{"compound": "Ba3Fe2O5Te", "space_group": "P4/mmm, no. 123", "system": "point defect Ba(i)^{0}, 33-site supercell, all Δμ = 0 relative to the elemental phases", "method": "PBEsol", "remark": "not the ground state", "E_form [eV]": 2.79}
{"compound": "Ag2InGaSeTe3", "space_group": "P1, no. 1", "method": "r2SCAN", "enthalpy of formation [eV/atom]": -0.40}
{"compound": "ordered Sc0.25Al0.75N", "space_group": "Amm2, no. 38", "system": "point defect V(Al)^{0} (site 1 of 2), 64-atom supercell", "method": "DD-r2SCANH", "theoretical highest occupied to lowest unoccupied eigenvalue gap [eV]": 2.222, "net spin magnetization integrated over the cell [μ_B]": 3, "largest on-site spin moment [μ_B]": 0.575}
{"compound": "Ca7Pd2Au2", "space_group": "Imm2, no. 44", "method": "r2SCAN", "enthalpy of formation [eV/atom]": -0.62}
{"compound": "MgPbSn2Te4", "space_group": "P2/m, no. 10", "system": "point defect Bi(Pb), on 1 of 4 sublattice sites", "method": "r2SCAN+rVV10", "remark": "doubtful", "net spin magnetization integrated over the cell [μ_B]": 0.342, "largest on-site spin moment [μ_B]": 0.132}
{"compound": "Ti2Pt3Cu3(10-10) surface", "space_group": "R32, no. 155", "system": "film 4.0 angstroms in thickness", "method": "HSE12s", "workfunction [eV]": 4.25}
{"compound": "Au5Sn", "space_group": "R32, no. 155", "method": "HSE06", "average DOS within approximately ±0.4 eV of the Fermi level [states/eV per atom]": 0.229}
{"compound": "Nb5SiAs2", "space_group": "C2/c", "system": "neutral H interstitial, 32-atom cell, from the pure elements", "method": "PET-MAD-S 1.6 (machine-learned potential)", "E_form [eV]": 0.16}
{"compound": "La2Ni3AuAs4", "space_group": "P-4m2, no. 115", "system": "point defect H(i)^{0}, 30-atom supercell", "method": "AM05", "average DOS within approximately ±0.4 eV of the Fermi level [states/eV per atom]": 0.434}
{"compound": "BaAlSnH", "system": "(11-20) film, with a thickness of about 11 Å, orientation given in the ordered crystal's own axes", "method": "HISS", "electron affinity χ [eV]": 3.44}
{"compound": "HoTiGe", "space_group": "P4/nmm, no. 129", "method": "r2SCAN", "net magnetic moment μ [μB/atom]": 1.76}
{"compound": "GaAl3BAs5", "space_group": "R3m", "system": "Si substituting for Ga, 1 in 4", "method": "HSE06", "theoretical widest band gap in the vicinity of the Fermi level [eV]": 1.022, "theoretical highest occupied to lowest unoccupied eigenvalue gap [eV]": 0.000}